{"formula": "Si (silicon)", "case": "substitutional Pt atom adjacent to a substitutional Zn atom, charge-state-specific ground-state geometry", "xc": "r²SCAN", "relaxation volume (charge 0) [Å³]": -1.7, "slope of the formation energy with tensile biaxial strain in the (001) plane (charge 0) [meV/%]": 13, "slope of the formation energy with tensile strain under uniaxial stress along [110] (charge 0, minimum over orientations) [meV/%]": -10, "slope of the formation energy with tensile strain under uniaxial stress along [110] (charge 0, maximum over orientations) [meV/%]": 22}
{"formula": "amorphous In-Ga-Zn oxide (In:Ga:Zn = 10:1:1)", "case": "O atom (bonded to 1 In, 1 Ga and 1 Zn at 1.80 to 2.12 Å), defect-free, quenched sample 6", "xc": "HSE06 on r²SCAN geometries", "remark": "such values missed their lab check; a learned potential made the glass", "quadrupole coupling C_Q of ¹⁷O [MHz]": 5.55}
{"formula": "monoclinic hafnia", "sg": "#14", "case": "F incorporated on the O sublattice adjacent to Mg incorporated on the Hf sublattice, charge 0, spin 1/2, on the O site with 3 Hf at a mean 2.08 Å, about C1 symmetry, nucleus: O with 3 Hf at 2.04 to 2.18 Å, 2.64 Å from the atom with the most spin", "xc": "r²SCAN on HSE06 geometries", "remark": "this charge is never the stable one; the sign means little, as η is near 1", "quadrupole coupling eQVzz/h of ¹⁷O [MHz]": 1.43}
{"formula": "ordered Hf0.5Zr0.5O2", "sg": "#7", "case": "Ga incorporated on the Hf sublattice adjacent to the O vacancy, O site, 2 Hf + 1 Zr neighbours at a mean 2.11 Å, net moment 1 μB at charge -2 and 0 μB at charge -3", "xc": "DD-r²SCAN", "remark": "it has rearranged away from the named sites", "transition level above valence band (-2/-3) [eV]": 5.64, "transition level below conduction band (-2/-3) [eV]": 0.69}
{"formula": "single-layer NbOI2 with the NbOI2 structure", "case": "ε_biaxial = +4%, optimised from a polar initial guess", "xc": "LDA", "remark": "not checked against measurements", "valence band maximum relative to the vacuum above [eV]": -5.380, "conduction band minimum relative to the vacuum above [eV]": -4.525}
{"formula": "non-crystalline In–Ga–Zn oxide with [In]:[Ga]:[Zn] = 2:1:2", "case": "Ga atom (with a share of the trapped electrons; neighbours O at 1.92, 1.94 and 2.01 Å; nearest metal Zn at 2.49 Å; 1.58 Å from the defect) at an O vacancy (charge 0; the missing O was bonded to 2 In, 1 Ga and 1 Zn; nearest metals Zn at 1.5 Å, Ga at 1.6 Å, In at 2.7 Å, In at 2.7 Å and Zn at 3.2 Å)", "xc": "LAK ΔSCF on r²SCAN geometries", "remark": "not checked against measurements; a learned potential made the glass", "core-level Ga 2p binding-energy shift (relative to its element's mean in the defect-free film) [eV]": -0.28}
{"formula": "ZrSi2 (zirconium disilicide)", "sg": "#63", "case": "F interstitial, HF and H2 partial pressures of 1 bar each, compound formation neglected", "xc": "r²SCAN", "remark": "not checked against measurements", "log10 of the solubility in F atoms per host atom (100 °C)": -29.8, "log10 of the solubility in F atoms per host atom (400 °C)": -18.7, "log10 of the solubility in F atoms per host atom (800 °C)": -13.4}
{"formula": "GaAs (gallium arsenide)", "case": "As-on-Ga antisite defect adjacent to a H interstitial, spin-polarized, total moment 1 μB at charge state 0 and 0 μB at charge state -1", "xc": "r²SCAN", "remark": "one charge is never the lowest (negative U); such energies were too low in their lab check", "vertical photoionization energy (electron release from charge -1) [eV]": 0.20, "vertical emission energy if radiative (hole capture at charge -1) [eV]": 0.76, "vertical photoionization energy (hole release from charge 0) [eV]": 0.94}
{"formula": "low-cristobalite SiO2(101) (single-silanol coverage: 4.9 nm⁻²)", "case": "band of the Si-O stretch of OH bonded to Si (mixed with the bend of OH bonded to Si; motion of the slab's own bonds; 6 modes per cell) at the reacting site after the step O-SiMe3* + [AlMe2(OiPr)]2 → O-Al2Me3(OiPr)2* + SiMe4 (earlier: SiMe3(NMe2) binds at O-H and loses NMe2 as HNMe2), 1.6 nm² per periodic cell", "xc": "rev-vdW-DF2", "remark": "such values missed their lab check in r2SCAN+rVV10; the product may have lower forms", "harmonic wavenumber (intensity-weighted mean) [cm-1]": 894}
{"formula": "interstitial F in the subsurface of Co/Si-terminated CoSi2(110)", "case": "energetically most favourable site up to 2.15 Å into the slab, at 1.2 F atoms per square nanometre", "xc": "rev-vdW-DF2", "vibrational frequency of F in the fixed host (lowest of three modes) [cm⁻¹]": 162, "vibrational frequency of F in the fixed host (middle of three modes) [cm⁻¹]": 354, "vibrational frequency of F in the fixed host (highest of three modes) [cm⁻¹]": 496}
{"formula": "equilibrium between [Y(H2O)8]³⁺ + C2H4O7P2⁴⁻ and [Y(C2H4O7P2)(H2O)4]⁻ + 4 H2O in water", "case": "ligand, in any protonation state: 1-hydroxyethane-1,1-diphosphonate", "xc": "ωB97M-V/SMD//B3LYP-D4 with 12 explicit outer waters", "remark": "this method missed its lab check; the method's mean absolute error on like measurements is 2.5 log units", "log10 of the binding constant at 25 °C": 14.8, "standard Gibbs energy of reaction at 25 °C [kJ/mol]": -84.4}
{"formula": "non-crystalline In–Ga–Zn oxide with [In]:[Ga]:[Zn] = 5:1:6", "case": "O atom (bonded to 3 In and 1 Zn at 2.00 to 2.21 Å), quenched, defect-free, sample ID 5", "xc": "r²SCAN", "remark": "such values missed their lab check; a learned potential made the glass", "quadrupole coupling C_Q of ¹⁷O [MHz]": -2.53, "field-gradient asymmetry η": 0.32}
{"formula": "reaction Zr(C2H5)Br3* + H* → ZrBr3* + C2H6* on Al-terminated D023-ZrAl3(110)", "xc": "RPBE//rev-vdW-DF2", "activation barrier from the separately adsorbed reactants [eV]": 0.61}
{"formula": "clean GaSb (110) facet", "case": "reaction GeH4(g) → GeH3* + H* (dissociative adsorption; GeH3 goes to the Ga atom and H to the Sb atom) at two bonded surface atoms (bare Ga and bare Sb), in-plane supercell area 1.58 nm²", "xc": "RPBE//r²SCAN+rVV10", "remark": "not checked against measurements", "adsorption energy before reaction (negative if bound) [eV]": 0.12, "reaction energy (from the separated reactants to the product) [eV]": 0.51, "reaction energy (from the separated reactants to the product, at the best site found) [eV]": 0.01}
{"formula": "AlN (aluminum nitride)", "case": "Hf incorporated on the Al sublattice adjacent to Y incorporated on the Al sublattice, charge 0, spin 1/2, about C1 symmetry, nucleus: Al with 4 N at 1.85 to 1.92 Å, 3.07 Å from the atom with the most spin", "xc": "HSE", "quadrupole coupling eQVzz/h of ²⁷Al [MHz]": 3.78, "field-gradient asymmetry η": 0.51, "net spin on the atom (in its Voronoi cell) [electrons]": 0.099, "net s spin on the atom (in its PAW sphere) [electrons]": 0.001, "net p spin on the atom (in its PAW sphere) [electrons]": 0.009, "net d spin on the atom (in its PAW sphere) [electrons]": 0.010}
{"formula": "reconstructed, F-bearing fluorinated wurtzite ZnO(10-10) surface with 0.7 HF/nm² adsorbed", "case": "1.34 nm² slab cell", "xc": "HSE06//r²SCAN+rVV10", "remark": "a rebuilt layer, which a real surface needn't reach", "shift of the vacuum level from the unmodified surface (against the potential deep in the slab) [eV]": -0.03}
{"formula": "an O vacancy near the interface of HfO2/SiO2 on Si(001)", "case": "0.8 Å into the amorphous SiO2 from interface 3, the second interface of SiO2 with HfO2, at a site bonded to 2 Hf + 1 Si", "xc": "HSE", "remark": "one site in one model", "net spin moment (charge state +2) [μB]": 0.00, "shortest distance across the vacancy, Hf-Hf (charge state +2) [Å]": 3.54}
{"formula": "β-silicon nitride", "case": "Ge incorporated on the Si sublattice adjacent to a H interstitial, spin-polarized, total moment 0 μB at charge state +1 and 1 μB at charge state 0", "xc": "HISS", "remark": "it has rearranged away from the named sites; one charge is never the lowest (negative U); such values missed their lab check", "vertical photoionization energy (electron release from charge 0) [eV]": 5.75, "vertical emission energy if radiative (hole capture at charge 0) [eV]": 0.87}
{"formula": "gas-phase reaction RuH2F3 + H2 → RuH3F2 + HF", "xc": "PW6B95-D3(BJ)//ωB97X-D3(BJ)", "remark": "the same calculation in ωB97M-V missed its lab check on transition metals' reaction enthalpies; a species has a lower, rearranged form; a species is a high-lying doublet, not what would really form", "reaction enthalpy at 298 K [kJ/mol]": -136.5}
{"formula": "metal-ferroelectric-metal stack of (111)-oriented Pca2_1 Hf0.5Zr0.5O2 and Ir(111) electrodes at zero bias", "case": "6 cation planes thick, ordered alloy, fcc Ir strained to fit the film, abrupt single-domain model, polarization counted from cubic fluorite, with 1 O added for each outermost cation at its top interface, polarized away from the top interface", "xc": "r²SCAN+rVV10", "remark": "the same calculation in HSE06 missed its lab check", "electron barrier (interface that the polarization points away from) [eV]": 3.30, "electron barrier (interface that the polarization points toward) [eV]": 2.35, "hole barrier (interface that the polarization points away from) [eV]": 1.22, "hole barrier (interface that the polarization points toward) [eV]": 2.17}
{"formula": "trivalent silicon defect bonded to three oxygen atoms near the SiO2/Si(001) interface in model 4", "case": "3.8 Å into the amorphous SiO2 from interface 1, total charge +1, reaction: Si-H + H on an anion → bare Si + H2", "xc": "HISS", "remark": "one path at one site in one model; the bonds that change differ from those named; the same calculation in HSE06 missed its lab check", "energy of the transition state relative to the neutral dangling bond alone, H2 in the gas and a hole at the valence edge of Si [eV]": -0.59, "energy of the final state relative to the neutral dangling bond alone, H2 in the gas and a hole at the valence edge of Si [eV]": -1.48}
{"formula": "Cl loss from SiH3Cl* to give SiH3* and Cl* on the Si-terminated (112) facet of tetragonal-phase WSi2 already carrying 12.9 O adatoms per nm²", "case": "slab cell with a surface area of 1.24 nm²", "xc": "rev-vdW-DF2", "remark": "this method missed its lab check on clean surfaces' barriers; the surface itself rearranges; it may split as it lands; may include a further rebuilding of the surface", "activation barrier from the adsorbed reactant [eV]": 1.64}
{"formula": "Zr (zirconium)", "sg": "#194", "case": "vacancy-assisted Ir migration, replacing zirconium, with a zirconium-site vacancy as its partner", "xc": "r²SCAN", "magnetic moment of Ir (in the lowest state) [μB]": 0, "relaxation volume (in the lowest state) [Å³]": -25.1, "shortest Ir-Zr distance (in the lowest state) [Å]": 2.76}
{"formula": "gallium zinc oxide (amorphous, 2 Ga per 1 Zn)", "case": "Zn atom (bonded to 5 O; to 4 O without the defect; 2.64 Å from the defect) at interstitial H (charge +1; as a hydroxyl; nearest metals Zn at 2.4 Å, Ga at 2.4 Å, Ga at 2.5 Å, Zn at 2.6 Å and Ga at 2.7 Å)", "xc": "r²SCAN", "remark": "not checked against measurements; a learned potential made the glass; without the cell's charged background, about 0.2 eV higher per unit of positive charge; with the core hole its sign may differ", "initial-state Zn 1s binding-energy shift (relative to its element's mean in the defect-free film) [eV]": -0.07, "initial-state Zn 1s binding-energy shift (relative to the same atom without the defect) [eV]": 0.47}